ScVP (space group Pnma) | r²SCAN (remark: metallic, and in good metals electrons carry most of the heat) | B/G: 1.34 | longitudinal elastic wave velocity (v$_{l}$): 7.70 km/s | transverse sound velocity: 4.71 km/s | Debye-averaged speed of sound: 5.20 km/s | Debye temperature: 625 K | minimum lattice thermal conductivity: 1.6 W/m·K